rev-vdW-DF2 gives the ligand-release step Mo((CH3)3CN)2(N(CH3)2)2_ads → Mo((CH3)3CN)(N(CH3)2)2_ads + (CH3)3CN_ads on O-precovered Mo(321) (7.8 O per nm²) (in-plane cell area 1.67 nm²) (remark: this method missed its lab check on clean surfaces' barriers; the layer rearranges into a higher form than its reference, and a lower one may exist; it may split as it lands) an intrinsic activation energy of the surface step, from the adsorbed reactant of 0.54 eV. HSE06 on r2SCAN geometries predicts that an O atom (bonded to 3 Ga and 1 Zn; to 2 Ga and 2 Zn without the defect; 2.22 Å from the defect) at an O vacancy (charge +2; the missing O was bonded to 2 Ga and 2 Zn; nearest metals Ga at 2.1 Å, Ga at 2.3 Å, Zn at 2.4 Å, Zn at 2.7 Å and Ga at 3.6 Å) in non-crystalline Ga-Zn oxide of metal composition Ga:Zn = 2:1 (remark: such values missed their lab check; a learned potential made the glass) has a C_Q (e²qQ/h) of ¹⁷O of 3.17 MHz. HSE06 ΔSCF predicts that a Si atom (bonded to 3 O at 1.56 to 1.66 Å and 1 F at 1.66 Å; bonded to the added F; 0.6 Å into the amorphous HfO2 from the SiO2/HfO2 interface nearest the channel's upper face) at an O vacancy with added F (charge +1; at the SiO2/HfO2 interface nearest the channel's upper face) in a stack of Si(001) channel with La-doped HfO2/SiO2 as gate dielectric (remark: atoms' shifts narrowly missed their lab check; one small model of the interface; the frozen core made Si's shifts 12% too large in test molecules; includes this model's interface dipole) has a silicon 2p core-electron binding energy relative to its average inside the Si with the defect absent of 4.35 eV. DD-RSH-CAM predicts that Cd on Zr's site in Pb2ZrTiO6 in R3m (remark: this charge state isn't settled) has a shortest Cd–O separation, defect charge +2 of 2.11 Å, a magnitude of the Cd displacement from its lattice site for defect charge +2 of 0.19 Å, a shortest Cd–O separation, defect charge -2 of 2.14 Å and a magnitude of the Cd displacement from its lattice site for defect charge -2 of 0.11 Å. optB88-vdW//rev-vdW-DF2 gives the reaction H2O* → OH* + H* on Rh(111) precovered with 11.9 F per nm² (1.01 nm² cell) (remark: not checked against measurements) a reaction energy with each species adsorbed separately of 2.04 eV. HSE06 on r2SCAN geometries predicts that a Ga atom (bonded to 4 O; 2.63 Å from the defect) at an O vacancy (charge 0; the missing O was bonded to 1 Ga and 3 Zn; nearest metals Zn at 1.5 Å, Zn at 1.6 Å, Zn at 1.6 Å, Ga at 2.6 Å and Zn at 3.2 Å) in non-crystalline Ga-Zn oxide of metal composition Ga:Zn = 1:5 (remark: such values missed their lab check; a learned potential made the glass) has a ⁷¹Ga quadrupole coupling C_Q (eQV_zz/h) of -19.3 MHz. PBEsol ΔSCF on r2SCAN+rVV10 geometries predicts that a C atom (bonded to 2 H and 2 C) of intact adsorbed (3-dimethylaminopropyl)dimethylindium on clean Cu(111) (coverage 1.14 × 10¹⁴ cm⁻²) (remark: not checked against measurements; partly dissociated, with a bond stretched by over 18%; at best metastable, as a reacted form is lower) has a core-level C 1s binding-energy shift (relative to C bonded to 2 H and 2 C in gaseous InMe2(dmp), after adding the adsorbate-free surface's work function) of -1.26 eV. DFT (r2SCAN) predicts that an O atom (bonded to 3 Ga; 3.45 Å from the defect) at interstitial H (charge -1; as a hydroxyl; nearest metals Zn at 2.5 Å, Ga at 2.5 Å, Ga at 2.6 Å, Ga at 2.6 Å and Ga at 2.8 Å) in non-crystalline Ga-Zn oxide of metal composition Ga:Zn = 5:1 (remark: such values missed their lab check; a learned potential made the glass; metals trap two of the electrons) has a C_Q (e²qQ/h) of ¹⁷O of 5.46 MHz and an electric field gradient asymmetry parameter of 0.54. RPBE//rev-vdW-DF2 gives the reaction SiH3Cl* → SiH3* + Cl* on Si-terminated TaSi2(10-12) precovered with 7.9 Br per nm² (1.53 nm² cell) (remark: the layer has a lower arrangement that the search missed; the surface itself rearranges; the layer rearranges into a higher form than its reference, and a lower one may exist; may include a further rebuilding of the surface; it binds differently on the clean surface) a transition-state energy relative to that on the clean surface, both referenced to the gas phase of 2.84 eV. PBEsol on r2SCAN+rVV10 geometries predicts that a polar o-phase (Pca21) Hf0.5Zr0.5O2 (001) film with 6 layers of metal ions and vacuum on both sides (polar axis c, Hf and Zr in alternating planes, 1×2 cell, with 2 OH⁻ on the positive face and 2 H⁺ on the negative face, doped with 2 La for Hf and 1 O vacancy per 53 Å² cell, dopants in the middle layers) (remark: not checked against measurements; includes a rearrangement of a face) has a solution energy (hexagonal La2O3 consumed, monoclinic HfO2 formed) of 0.046 eV per La. DFT (r2SCAN) predicts that one impact of a neutral 50 eV Ar atom on Si(111), with one OH on each top Si atom (incident along the normal, on a line that passes 1.68 Å from O 1.7 Å above the top and 1.72 Å from Si at the top, slab at 0 K, at the moment of the greatest force on the projectile) (remark: not checked against measurements; one trajectory, not a mean) has a potential energy referenced to the undisturbed surface and a distant projectile of 26.69 eV. r2SCAN+rVV10//rev-vdW-DF2 gives the reaction SiBr2I2* → SiBr2I* + I* on Si-terminated ZrSi2(021) (axes c < a < b) (remark: the same calculation in rev-vdW-DF2 missed its lab check) an intrinsic activation energy of the surface step, from the adsorbed reactant of 0.04 eV and a TS energy vs. gas-phase reactant of -0.70 eV. r2SCAN with HSE06 band edges gives gold at an interstitial site (Au_{i}) in ordered Ga0.75Al0.25P in P-43m (ordered alloy, under the most favorable growth conditions for the defect, Δμ_Au = 0 eV relative to the elemental phase) (remark: a lower state may be missing; not checked against measurements) a formation energy E_f of the defect with charge +2 for a Fermi level at the top of the valence band of 2.17 eV, a formation energy E_f of the defect with charge +1 for a Fermi level at the top of the valence band of 1.85 eV, a formation energy E_f of the defect with charge 0 for a Fermi level at the top of the valence band of 3.38 eV, a formation energy E_f of the defect with charge -1 for a Fermi level at the top of the valence band of 4.91 eV and a defect formation energy E^f for a mid-gap Fermi level of 3.00 eV. HSE06-D3(BJ)//r2SCAN+rVV10 with a ωB97M-V cluster correction gives the etch step (*O)3SiF + HCl(g) + NH3(g) → (*O)2SiClF + *OH + NH3(g) (HCl breaking the Si-O back bond, with NH3 as the proton's relay) on a-SiO2 (4.1 OH/nm²) (central Si with r(Si–F) = 1.58 Å and r(Si–O) = 1.60, 1.61, 1.63 Å before reaction, scissile bond 1.63 Å, A_cell = 1.45 nm²) (remark: not checked against measurements; one patch of a glass that a learned potential made; one site of one small amorphous model; the reference surface relaxed to a lower form; the surface is metastable, as it has a lower form) an E(separated products) − E(separated reactants) of -0.66 eV, an adsorbed product complex energy with respect to the isolated reactants of -1.55 eV and a desorption energy of the gas-phase product of 0.88 eV. PBEsol on HSE06 geometries predicts that a niobium–scandium defect pair (Nb_{Zr}–Sc_{Zr}) in monoclinic O2Zr in P21/c (charge +1, spin 1/2, about C1 symmetry, nucleus: Sc with 7 O at 2.12 to 2.31 Å, part of the defect, 2.2 Å from the atom with the most spin) (remark: not checked against measurements; a lower, rearranged state exists) has a scandium-45 quadrupole coupling constant (QCC) of 13.0 MHz. harmonic transition-state theory on optB88-vdW//rev-vdW-DF2 gives the elementary step CH3CH2OH* → CH3CHOH* + H* on CO-covered Ir(111) with 7.8 preadsorbed CO per nm² (in-plane cell area 1.03 nm²) (remark: the same calculation in rev-vdW-DF2 missed its lab check on clean surfaces' barriers; the layer rearranges into a higher form than its reference, and a lower one may exist) a log10(k_f/s⁻¹) at 200 °C of 1.2, a log10(k_f/s⁻¹) at 300 °C of 3.2, a log10(k_f/s⁻¹) at 400 °C of 4.6, a log10(k_rev/s⁻¹) at 300 °C, per site at unit coverages of 5.7 and a log10 of the unblocked reaction probability per gas-surface encounter at 300 °C (no blocking by the layer) of -8.9. DFT (PBEsol) gives rock-salt SrO with 4 Mg for Sr in 16 formula units (one quasi-random cell, stress-free, space group P1, pseudocubic axes a ≤ b ≤ c, single domain at 0 K and fixed strain) (remark: the same calculation in r2SCAN+rVV10 missed its lab check) an isotropic average of the static dielectric tensor of 24.1, a static dielectric tensor component ε_aa of 32.8, a static κ along the b axis of 18.2 and a static relative permittivity along the c axis of 21.1. r2SCAN+rVV10 with HSE06 band edges gives ruthenium replacing magnesium (Ru_{Mg}) in ordered Mg0.5Zn0.5Se in P-4m2 (ordered alloy, chemical potentials referenced to the elemental phases) (remark: not checked against measurements) a defect formation energy E^f for a mid-gap Fermi level of 4.55 eV and a stable charge state q at midgap E_F of 0.00 e. r2SCAN on HSE06 geometries gives a titanium–vacancy defect pair (Ti_{Hf}–V_{O}) in zircon-type HfO4Si (charge -1, spin 1/2, about Cs symmetry, nucleus: O with 1 Si at 1.68 Å and 2 Hf at 2.13 to 2.21 Å, 4.47 Å from the atom with the most spin) a ¹⁷O quadrupole coupling constant of -2.51 MHz and a site spin magnetisation (Voronoi-cell integration) of -0.004 electrons. TASK on r2SCAN geometries predicts that heavily vanadium-doped ZnO (P63mc, 2.78% of the zinc replaced, 1.2×10²¹ dopant atoms/cm³) (neutral dopants arranged periodically, fixed undoped r2SCAN cell, without spin-orbit interaction) (remark: not checked against measurements) has a first moment of the majority-spin V d-derived conduction-band level, measured from the VBM of 3.70 eV, a lower band edge of the majority-channel V d resonance in the conduction band with respect to the VBM of 3.55 eV, a top of the majority-spin V d level in the conduction band above the valence band edge of 3.94 eV, an occupancy of the majority-spin V d-like state in the CB of 0.0 % and a percentage of the majority-spin V d level in the conduction band residing on V of 72 %. DFT (r2SCAN) gives B-doped Σ11 (113)[1-10] symmetric tilt grain boundary in fcc Ag (A = 0.70 nm² per solute) (remark: only its sign was checked against measurements) a Rice-Wang change in cleavage work per impurity atom (negative when embrittling), impurity at its minimum-energy site on either cleaved surface of 0.29 eV and a W_sep(segregated) − W_sep(clean), solute at the lowest-energy site on either fracture surface of 0.07 J/m^2. DFT (r2SCAN) gives platinum replacing niobium (Pt_{Nb}) in Al3Nb in I4/mmm (rich limits from the elemental reference phases or the onset of spontaneous vacancy formation, neglecting secondary compound phases) (remark: not checked against measurements) a dissolution energy of Pt from bulk Pt (Nb-rich) of 0.54 eV and a dissolution energy of Pt from bulk Pt (Al-rich) of -1.39 eV. DFT (PBEsol) gives an adsorbed Ti monomer on Pt(111) stretched biaxially by 3% (remark: not checked against measurements) a hopping barrier along the easiest diffusion direction of 0.389 eV and an E_a (exchange mechanism, adatom with surface atom) of 0.852 eV. HSE06 ΔSCF on r2SCAN+rVV10 geometries predicts that a C atom (in C2H5; bonded to 2 H and C, and to Hf of the surface) of the adsorbed product of the step GaEt3 → GaEt2* + Et* on bare monoclinic-phase HfO2 (-111) substrate (coverage 0.76 × 10¹⁴ cm⁻²) (remark: its lab check passed, but had no case like this; the product may have lower forms) has a C 1s core ionization energy (relative to the vacuum level of the surface with no adsorbate, calibrated using one experimental peak) of 287.54 eV.